Calculated properties

prereaction complex for the ligand exchange YCl3(g) + Si2H6(g) → YHCl2(g) + SiH3SiH2Cl(g), singlet state | ωB97X-D3(BJ) | r_Y–Cl (bond cleaved in the reaction) 2.46 Å | Y-Cl Mayer bond order (bond broken by the reaction) 0.92 | r_Si–H (bond cleaved in the reaction) 1.51 Å | Si-H Mayer bond order (bond broken by the reaction) 0.81 | Y–H distance (bond formed in the reaction) 2.41 Å | Y-H MBO (bond formed on reaction) 0.13